{"formula": "CdGa2SnO6 (cadmium gallium tin oxide)", "sg": "P-3m1, trigonal", "xc": "HSE03", "calculated band gap [eV]": 0.30}
{"formula": "MgZnNF", "sg": "P-6m2, hexagonal", "xc": "HSE06", "calculated band gap [eV]": 1.06}
{"formula": "rock-salt CaO", "sg": "Fm-3m", "case": "+3% biaxial strain in the (001) plane, other dimensions held", "xc": "PBE", "calculated band gap [eV]": 3.55, "experiment": "unstrained CaO (Fm-3m): band gap = 7.03 eV"}
{"formula": "In8MoSSe6", "sg": "P3m1, trigonal", "xc": "r2SCAN+rVV10", "calculated band gap [eV]": 0.00}
{"formula": "InGa5N6 (indium gallium nitride)", "sg": "P3m1, trigonal", "case": "-1.5% biaxial strain in the (0001) plane", "xc": "PBEsol", "calculated band gap [eV]": 0.73}
{"formula": "Ba2TiSnO6 (barium titanium tin oxide)", "sg": "Pmm2, orthorhombic", "case": "+1% biaxial strain in the (001) plane", "xc": "WC", "calculated band gap [eV]": 1.59}
{"formula": "ScInN2 (scandium indium nitride)", "sg": "R-3m, rhombohedral", "xc": "LDA", "calculated band gap [eV]": 1.78}
{"formula": "Ta2TiVC4 (tantalum titanium vanadium carbide)", "sg": "Pmmm, orthorhombic", "case": "-0.8% biaxial strain in the (010) plane", "xc": "PBE", "calculated band gap [eV]": 0.00}
{"formula": "D023 Pd3Tl", "case": "+1.5% biaxial strain in the (110) plane, other dimensions held", "xc": "MS2", "calculated band gap [eV]": 0.00}
{"formula": "Cd4SSeTe2", "sg": "Pm, monoclinic", "case": "-1.5% biaxial strain in the (001) plane", "xc": "B3PW91", "calculated band gap [eV]": 1.22}
{"formula": "YC6 (yttrium carbide)", "sg": "Pm-3m, cubic", "case": "on the lattice of YB6", "xc": "r2SCAN", "calculated band gap [eV]": 0.00}
{"formula": "MnAuAl4 intermetallic", "sg": "I422, tetragonal", "xc": "WC", "calculated band gap [eV]": 0.00}
{"formula": "AgAu2Sn intermetallic", "sg": "F-43m, cubic", "xc": "revTPSS", "calculated band gap [eV]": 0.00}
{"formula": "LaAu3Al7 intermetallic", "sg": "R-3c, rhombohedral", "xc": "PBEsol+U", "calculated band gap [eV]": 0.00}
{"formula": "Sn3PtSe8 (tin platinum selenide)", "sg": "C2/m, monoclinic", "case": "+0.5% biaxial strain in the (001) plane", "xc": "HSE06@PBE", "calculated band gap [eV]": 0.91}
{"formula": "Bi2O2Se", "sg": "I4/mmm", "case": "+4.5% shear strain between [100] and [001]", "xc": "HSE06", "calculated band gap [eV]": 1.04}
{"formula": "Sb4Se3Te3", "sg": "Pm, monoclinic", "case": "-2% uniaxial strain along [100]", "xc": "PBEsol0", "calculated band gap [eV]": 1.29, "experiment": "unstrained Sb2Se1.5Te1.5 (alloy): optical gap = 0.09 eV (optical properties)"}
{"formula": "TiPb2S4Se2", "sg": "P-3m1", "xc": "AM05", "calculated band gap [eV]": 0.00}
{"formula": "Pb6OTe5", "sg": "C2/m, monoclinic", "case": "-1.2% biaxial strain in the (001) plane", "xc": "PBE", "calculated band gap [eV]": 0.63}
{"formula": "Cs3KRb2Cl3Br3", "sg": "Cmm2, orthorhombic", "xc": "HSE06@PBE", "calculated band gap [eV]": 5.35}
{"formula": "Cs4CdNi3F12 (cesium cadmium nickel fluoride)", "sg": "R-3m, rhombohedral", "case": "+1.2% biaxial strain in the (0001) plane", "xc": "PBEsol", "calculated band gap [eV]": 1.10}
{"formula": "zinc-blende InP", "sg": "F-43m, cubic", "case": "+1% biaxial strain in the (001) plane", "xc": "AM05", "calculated band gap [eV]": 0.32, "experiment": "unstrained InP (F-43m): band gap = 1.41 eV"}
{"formula": "Si2CGe", "sg": "P3m1, trigonal", "case": "-1% biaxial strain in the (10-10) plane", "xc": "LDA", "calculated band gap [eV]": 0.00}
{"formula": "NbMo2N3 (niobium molybdenum nitride)", "sg": "P-6m2, hexagonal", "case": "+0.5% biaxial strain in the (10-10) plane", "xc": "PBEsol", "calculated band gap [eV]": 0.00}